{"compound": "gaseous Ga(NH2)2⁺", "system": "cation of: diamidogallium", "method": "ωB97M-V//ωB97X-D3(BJ)", "spin degeneracy of the electronic ground state": 1}